DFT results

compound & space group & system & theory & remark & result \\
\hline
anatase-type TiO$_2$ & - & (100) film, -3% epitaxial strain, Imma phase & DFT-PBEsol & not checked against measurements; its symmetry isn't settled & strain energy referenced to the fully relaxed, stress-free cell 64.4 meV per formula unit; average in-plane normal stress (positive in tension) -11.0 GPa \\
CHCHC on O-precovered Ir(111) (3.9 O/nm²) & - & supercell area of 1.03 nm² & rev-vdW-DF2 & - & smallest bond length between C of the adsorbate and Ir of the surface 1.98 Å; largest C-C bond length inside the adsorbate 1.44 Å; r$_{max}$(C–H), adsorbate-internal bonds 1.10 Å \\
reaction Ru(acac)2* + H* → Ru(acac)* + Hacac* on Ru/Si-terminated CsCl-type RuSi(110) & - & Hacac: acetylacetone (enol), acac: acetylacetonate & optB88-vdW//rev-vdW-DF2 & this method puts whole depositions too far uphill & Δ$_r$E for separately adsorbed species 0.45 eV \\
pseudomorphic Nb/Rh(100) & - & - & DFT-PBEsol & the same calculation in r2SCAN+rVV10 missed its lab check on wetting; the program warned about an electronic state & binding energy per atom of the first monolayer relative to free atoms (positive = bound) 7.95 eV \\
monoclinic (P21/c) Hf0.5Zr0.5O2 with Ti on 37.5% of the cation sites & - & stress-free, one quasi-random Ti12Hf10Zr10O64 cell & r2SCAN+rVV10 & - & mean BEC of Ti 5.19 e; mean BEC of Hf 5.32 e; mean BEC of Zr 5.42 e; mean BEC of O -2.65 e \\
Ru(0001) (clean surface) & - & RuO4 adsorbed on a full inhibitor layer of 3-hexyne (bound by hexyne → C6H9* + ½ H2; 3.2 per nm²), surface cell area 1.57 nm² & optB88-vdW//r2SCAN+rVV10 & not checked against measurements; the adsorbed precursor is ionized, so this holds only at about one per cell & molecular ΔE$_{ads}$ (negative for binding) -1.08 eV \\
Mn(MeCp)(CO)3 adsorbed on bare Cu(111) & - & non-dissociative adsorption, θ = 1.14 nm⁻² & rev-vdW-DF2 & the same calculation in r2SCAN+rVV10 missed its lab check & adsorption energy (negative if bound) -0.54 eV \\
Ta3N5 & Cmcm & As on N's site, on the 8f site with 4 Ta neighbours at a mean 2.12 Å & DFT-r2SCAN & this charge state isn't settled & shortest As–N bond length, q = +6 1.87 Å; off-center displacement of As (charge state +6) 2.44 Å; shortest As–N bond length, q = +5 1.87 Å; off-center displacement of As (charge state +5) 2.20 Å; shortest As–N bond length, q = +4 1.91 Å; off-center displacement of As (charge state +4) 2.12 Å \\
antiparallel bilayer of BN in Ab Cb stacking & - & stacking listed bottom to top, anions in uppercase & optB86b-vdW & not checked against measurements; sensitive to the choice of valence shells & energy relative to Ab Ba stacking 3.80 meV per unit cell; interlayer separation measured between the facing planes of atoms 3.301 Å \\
zinc-blende gallium(III) phosphide & - & Mo-on-Ga substitution, -1 charge state, 1 × 10²⁰ defects per cm³, excluding phonon scattering by free carriers & r2SCAN + T-matrix and Boltzmann transport & this method missed its lab check on dopants that give free carriers & κ$_L$ (300 K, defect mass perturbation only) 81.6 W/m·K \\
gaseous InMe2(O2CH) & - & - & PBE0-D3(BJ) & - & total dipole moment 1.50 D; HOMO energy, E$_{HOMO}$ -7.76 eV; computed HOMO-LUMO energy gap 7.21 eV; ZPE 248.8 kJ mol⁻¹; standard entropy S° at 298 K 405 J/(mol K); strongest infrared absorption peak, harmonic wavenumber 1630 cm-1 \\
wurtzite aluminium nitride & P6$_3$mc & N-on-Al antisite defect, total spin moment of 1 μB in the -3 charge state and 0 μB in the -4 charge state, with a metastable structure in the -3 charge state & HISS & an unsure charge correction; this method missed its lab check & (-3/-4) CTL above the VBM 5.59 eV; (-3/-4) CTL below the CBM 1.02 eV \\
I loss from SiI$_2$* to give SiI* and I* on the Si-terminated (111) facet of C54-type TiSi$_2$ already carrying 17.6 Si adatoms per nm² & - & supercell area of 1.36 nm² & harmonic transition-state theory on RPBE//rev-vdW-DF2 & the layer has a lower arrangement that the search missed; the surface itself rearranges; the layer rearranges into a lower form than its reference; the search may have missed a lower arrangement of the layer & log10 of the reaction probability per gas-surface collision at 300 °C 0.0 \\
B1 magnesia & - & interstitial Fe & DFT-HSE06 & a lower state may be missing; this method missed its lab check on levels & zero-phonon line (ZPL) for hole capture at q = +1 3.49 eV; lattice reorganization energy λ (h⁺ capture, initial q = +1) 1.54 eV; average vibrational quantum for hole capture by a center of charge +1 61 meV; Huang–Rhys factor S (lower bound, hole capture, q = +1) 25.3; classical energy barrier for hole capture by multiphonon emission at charge +1 0.62 eV; vertical emission energy for radiative hole capture by the +1 state 1.96 eV \\
Si3N4 & P63/m & β-Si3N4-type structure, in compression along [0001], other stresses relaxed & DFT-r2SCAN & not checked against measurements; in r2SCAN an instability sets in before the peak; the crystal gives way abruptly & ideal strength in compression (first peak of true stress vs. strain) 269.4 GPa; compressive ε$_{eng}$ at σ$_{peak}$ 25.5 % \\
amorphous InGaZnO$_4$ & - & O atom (bonded to 2 In, 1 Ga and 1 Zn; 2.68 Å from the defect) at interstitial H (charge -1; as H on metal; nearest metals Zn at 1.6 Å, Ga at 1.8 Å, Ga at 2.7 Å, In at 3.1 Å and Ga at 3.3 Å) & LAK on r2SCAN geometries & such values missed their lab check; a learned potential made the glass; usually not the lowest form at this charge & oxygen-17 quadrupolar coupling C_Q -2.90 MHz \\
coincidence interface of Ru(0001) with Si-terminated 3C-SiC(111) & - & periodic interface cell with 4:3 surface cells, 30° between the lattices, SiC strain 1.4% × 1.4% & DFT-r2SCAN & this method missed its lab check; an idealized interface & work of adhesion of the interface 4.11 J/m2 \\
gas-phase reaction GaH2(SMe) → GaH + MeSH & - & - & transition-state theory on ωB97M-V//PBE0-D3(BJ) & not checked against measurements & log10 of the first-order rate coefficient at the high-pressure limit, in s⁻¹, at 200 °C -12.1; log10 of the first-order rate coefficient at the high-pressure limit, in s⁻¹, at 300 °C -7.6; log10 of the first-order rate coefficient at the high-pressure limit, in s⁻¹, at 400 °C -4.5 \\
the reaction MoH* → Mo* + H* on Mo(321) & - & - & harmonic transition-state theory on RPBE//rev-vdW-DF2 & - & log10 of the forward rate constant in s⁻¹ at 200 °C 11.7; log10 of the forward rate constant in s⁻¹ at 300 °C 12.0; log10 of the forward rate constant in s⁻¹ at 400 °C 12.2; log10 of the reverse reaction rate per site in s⁻¹ at unit coverages and 300 °C 11.0 \\
tetragonal (P42/nmc) HfO2 with Ti on 6.25% of the cation sites & - & clamped to the polar phase's (001) plane at -1% biaxial strain, in its own lowest orientation, one quasi-random Hf30Ti2O64 cell & r2SCAN+rVV10 & the tetragonal cell is distorted, and is tetragonal only on average & mass per unit volume 10.282 g/cc; effective polar phonon wavenumber 274 cm-1 \\
La on Zr's site in a stack of amorphous ZrO2 between TiN(001) electrodes with 5.2 more O per nm² & - & 8.9 Å from the electrode's outer plane at interface 1, in the amorphous ZrO2, at a site bonded to 6 O, 8.6×10¹³ per cm² & DFT-HSE06 & one site in one model; includes a wider rearrangement of the stack; a hybrid's energy for a metal is a doubtful reference; not checked against measurements & energy to form the defect with electrons exchanged at the electrode Fermi level and atoms with dhcp lanthanum and hcp zirconium 0.43 eV \\
an adlayer of NO on Al-terminated RuAl(100) & - & 1.07 nm² cell & RPBE//rev-vdW-DF2 & not checked against measurements; the surface itself rearranges; at best metastable in rev-vdW-DF2 & coverage-averaged adsorption energy at 9.3/nm², per adsorbate, negative when stable -1.97 eV; coverage-averaged adsorption energy at 10.2/nm², per adsorbate, negative when stable -1.82 eV; coverage-averaged adsorption energy at 11.2/nm², per adsorbate, negative when stable -1.66 eV \\
thermal ALD process for NbSi$_2$ with NbBr$_5$ as the first precursor and Si$_3$H$_8$ as the second reactant on Si-terminated NbSi$_2$(10$\bar{1}$2) & - & doses: 10 Pa for 2 s then 100 Pa for 10 s, with 5 s purges & a mean-field microkinetic model on optB88-vdW//rev-vdW-DF2 (worse than guessing on published processes) & this model missed its lab check; some by-products' volatility is assumed; saturation is unsure, as dense layers rebuild the surface; etching; that may be false, as this functional puts deposition too far uphill; the amount may depend on the film's assumed reach & net Nb deposition per ALD cycle at 200 °C -3.1 atoms/nm²; net Si deposition per ALD cycle at 200 °C -6.2 atoms/nm²; net Nb deposition per ALD cycle at 300 °C -5.0 atoms/nm²; net Si deposition per ALD cycle at 300 °C -10 atoms/nm²; net Nb deposition per ALD cycle at 400 °C -5.0 atoms/nm²; net Si deposition per ALD cycle at 400 °C -10 atoms/nm² \\
adsorbed O$_3$ on bare W(110) & - & coverage 0.88 per nm², reacted: split into 3 × O (on W), 2 O-O bonds opened & r2SCAN+rVV10 & - & summed Bader charge over the original adsorbate atoms -3.45 e; adsorbate-induced work function change 0.04 eV \\
electron-attachment-induced cleavage of vapor-phase RuH(PF$_3$) into neutral Ru(PF$_3$) and the atomic hydrogen anion & - & - & r2SCAN-D4//ωB97X-D3(BJ) & not checked against measurements & thermochemical threshold at 0 K 2.18 eV \\
bare monoclinic HfO2(-111) & - & ordered monolayer of the amine C6H7N (R-NH2 → RNH2*, R = phenyl), 4.58 molecules per nm², 2 per cell & rev-vdW-DF2 & this kind of calculation missed its lab check; such tilts were far too large; protons moved, so the layer isn't quite the equation's product & average angle between the molecular tails and the surface normal 25.5 deg \\
chlorine incorporated at one Si lattice site 2.5 Å beneath the Si-terminated (112) surface of WSi$_2$ (tetragonal) & - & - & rev-vdW-DF2 & metastable, as a structure with a displaced host atom lies over 1 eV lower & signed vertical distance of Cl above the clean slab's top atoms -2.48 Å; off-centre displacement of the chlorine atom 0.04 Å; Cl–W nearest-neighbour distance 2.55 Å; Cl–Si nearest-neighbour distance 2.69 Å; atoms-in-molecules (AIM) charge of chlorine -0.67 e; largest shift in a host atom's position 0.41 Å \\
amorphous indium gallium zinc oxide with an atomic ratio of In:Ga:Zn = 1:4:1 & - & O atom (bonded to 1 In and 2 Ga at 1.85 to 2.22 Å), quenched structure 1, no defects & r2SCAN with semicore states & such values missed their lab check; a learned potential made the glass & oxygen-17 quadrupolar coupling C_Q 4.84 MHz \\
electron-impact ion-pair formation from gas-phase AlHF$_2$ giving AlF$_2$⁺ and H⁻ & - & - & B2GP-PLYP-D3(BJ)//ωB97X-D3(BJ) & not checked against measurements & thermochemical threshold at 0 K 11.72 eV \\
interstitial H in amorphous In-Ga-Zn-O with an In:Ga:Zn atomic ratio of 2:3:1 & - & E$_F$ at CBM, ½H$_2$ as reference state, 174-atom structure no. 5 & HSE06 (relaxed in HSE06) & a learned potential made the glass; the activation energy is too high, to judge by measurements & formation energy of the most stable site plus percolation barrier for migration, charge +1 0.50 eV \\
amorphous SiO$_2$ surface with an OH density of 4.1 nm⁻² & - & etch step (*O)2Si(OH)2 + HF(g) → (*O)SiF(OH)2 + *OH (HF breaking the Si-O back bond, with a neighbouring group of the surface as the proton's relay), starting geometry around one Si atom: Si-O bonds of 1.60, 1.63, 1.64 and 1.64 Å, in a cell of 1.45 nm² & ωB97M-V//r2SCAN+rVV10 with a CCSD(T) cluster correction & not checked against measurements; one patch of a glass that a learned potential made; one site of one small amorphous model; the surface is metastable, as it has a lower form & E$_{ads}$ of the reactant prior to reaction (more negative = stronger binding) -0.61 eV; reaction energy with the separated reactants as the zero of energy -0.52 eV \\
polar orthorhombic (Pca21) HfO$_2$ with La on 6.25% of the cation sites and compensating vacancies on 1.56% of the O sites & - & (111) film, -1% biaxial strain, one Hf$_{30}$La$_2$O$_{63}$ SQS & DFT (LDA) & not checked against measurements & mean static dielectric constant at fixed strain 21.5; clamped out-of-plane dielectric constant of the film (static) 22.3; ε$_∞$ (mean) 5.14; ε$_a$ at fixed strain (static, long axis) 19.4; ε$_b$ at fixed strain (static) 23.0; static k value along the polar c axis at fixed strain 22.1 \\